[LDA] PdV2S2Se4 (C2/m), neutral Pd-on-S antisite, 27-atom cell: D(E) averaged from about 0.4 eV below to about 0.4 eV above EF = 0.389 states/eV per atom
[HSE06] Mg8Ag2In (Imm2), Ga atom occupying an In lattice site, 1 in 4: D(E) averaged from about 0.4 eV below to about 0.4 eV above EF = 0.280 states/eV per atom
[optPBE-vdW] Nb2Pt9Au (P4/mmm), Ta atom occupying a Nb lattice site, 1 in 8: D(E) averaged from about 0.4 eV below to about 0.4 eV above EF = 0.517 states/eV per atom
[r2SCAN] Hf2Co3Si4 (P21/c): D(E) averaged from about 0.4 eV below to about 0.4 eV above EF = 0.434 states/eV per atom
[PBEsol] Ru2PtAg (Cm): D(E) averaged from about 0.4 eV below to about 0.4 eV above EF = 0.868 states/eV per atom
[HSE06] YScB4 (P6/mmm), Zr atom occupying an Y lattice site, 1 in 9: D(E) averaged from about 0.4 eV below to about 0.4 eV above EF = 0.233 states/eV per atom
[HSEsol] Fe3Si (Fm-3m), Pb atom occupying a Fe lattice site (next to 4 Fe and 4 Si), 1 in 24: D(E) averaged from about 0.4 eV below to about 0.4 eV above EF = 0.272 states/eV per atom, spin polarization P close to the Fermi level = -20.17 %, net magnetic moment of the simulation cell (spin only) = 57.65 Bohr magnetons, maximum local spin moment = 2.926 Bohr magnetons
[r2SCAN] NbPtCu (P-6m2): D(E) averaged from about 0.4 eV below to about 0.4 eV above EF = 0.587 states/eV per atom
[PBEsol] CuFeCoGe2 (P2/c): D(E) averaged from about 0.4 eV below to about 0.4 eV above EF = 0.664 states/eV per atom
[HSE06] Ca3Pd2 (R-3): D(E) averaged from about 0.4 eV below to about 0.4 eV above EF = 0.355 states/eV per atom
[HSE06] 1T-SiTe2 (remark: doubtful): D(E) averaged from about 0.4 eV below to about 0.4 eV above EF = 0.280 states/eV per atom
[r2SCAN+D3(BJ)] HfIr3B4 (P63/m), neutral antisite B on the Ir sublattice, 32-atom cell: D(E) averaged from about 0.4 eV below to about 0.4 eV above EF = 0.217 states/eV per atom
[rVV10] ZrTaSn2Se8 (P2/m), neutral Se vacancy (next to 2 Sn and 1 Ta), 36-atom cell: D(E) averaged from about 0.4 eV below to about 0.4 eV above EF = 0.264 states/eV per atom
[PBEsol] CoPt6Sn (P4/mmm), neutral antisite Pt on the Co sublattice, 32-atom cell: D(E) averaged from about 0.4 eV below to about 0.4 eV above EF = 1.061 states/eV per atom, spin polarization P close to the Fermi level = -6.73 %, maximum local spin moment = 2.189 Bohr magnetons
[r2SCAN-L] Ta5Cu4Ge4 (P-1): D(E) averaged from about 0.4 eV below to about 0.4 eV above EF = 0.295 states/eV per atom
[N12] YFeGe2 (R-3m), neutral antisite Ge on the Fe sublattice, 32-atom cell (remark: not the ground state): D(E) averaged from about 0.4 eV below to about 0.4 eV above EF = 0.755 states/eV per atom, spin polarization P close to the Fermi level = -20.96 %, net magnetic moment of the simulation cell (spin only) = 5.537 Bohr magnetons, maximum local spin moment = 1.325 Bohr magnetons
[r2SCAN] MgYRh (Pnma): D(E) averaged from about 0.4 eV below to about 0.4 eV above EF = 0.502 states/eV per atom
[PBEsol] RuAg2Zn5 (Fmmm), neutral Ag vacancy defect, 32-atom cell: D(E) averaged from about 0.4 eV below to about 0.4 eV above EF = 0.363 states/eV per atom
[HSE06] ordered Hf0.2Ti0.8N (I4/mmm), Bi atom occupying a Hf lattice site, 1 in 5: D(E) averaged from about 0.4 eV below to about 0.4 eV above EF = 0.322 states/eV per atom
[HSE03] CaYNi2As2 (P-3m1), Zr atom occupying a Ca lattice site, 1 in 4: D(E) averaged from about 0.4 eV below to about 0.4 eV above EF = 0.263 states/eV per atom
[HSE06] La2PtPd5 (Pbam), neutral La-on-Pd antisite (site 3 of 3), 32-atom cell: D(E) averaged from about 0.4 eV below to about 0.4 eV above EF = 0.197 states/eV per atom
[r2SCAN] Sc6Ga2O (Fm-3m): D(E) averaged from about 0.4 eV below to about 0.4 eV above EF = 0.983 states/eV per atom
[TASK] UAu2Sn (R-3m), Bi atom occupying a Sn lattice site, 1 in 8: D(E) averaged from about 0.4 eV below to about 0.4 eV above EF = 0.742 states/eV per atom, net magnetic moment of the simulation cell (spin only) = 0.000 Bohr magnetons, maximum local spin moment = 2.616 Bohr magnetons
[r2SCAN] V2CrB6 (P6/mmm): D(E) averaged from about 0.4 eV below to about 0.4 eV above EF = 0.373 states/eV per atom, spin polarization P close to the Fermi level = 1.80 %, maximum local spin moment = 1.908 Bohr magnetons